Calculated properties

We ran RPBE on rescaled r2SCAN geometries on cleavage along a (111) plane doped with Ti at Cu sites in copper (Fm-3m) (4.52 Ti per nm² or 1 per 4 primitive cells of the plane, neutral cell, cut between atomic planes 2.06 Å apart) (remark: the same calculation in r2SCAN missed its lab check) and found that its E_seg per Ti atom (bulk → relaxed cleavage surface, negative values weaken cohesion) is 0.14 eV and its relaxed (W_sep − W_sep,pure)/W_sep,pure is 4.4 %.

When cleavage along a (0001) plane doped with Ti at Ru sites in ruthenium metal (P6_3/mmc) (3.95 Ti per nm² or 1 per 4 primitive cells of the plane, neutral cell, cut between atomic planes 2.13 Å apart) is calculated with r2SCAN+rVV10 on r2SCAN geometries (remark: the same calculation in r2SCAN missed its lab check), the E_seg per Ti atom (bulk → relaxed cleavage surface, negative values weaken cohesion) is -0.26 eV and the relaxed (W_sep − W_sep,pure)/W_sep,pure is -2.5 %.